{"compound": "rubidium gallium hydride Rb3GaH6", "space_group": "Fm-3m", "method": "PBEsol", "static permittivity": 13.7}
{"compound": "BaSr2Ca3As6", "space_group": "R32", "method": "SCAN", "remark": "doubtful: the gap is so narrow that the bands may be crossed or inverted", "calculated band gap [eV]": 0.11}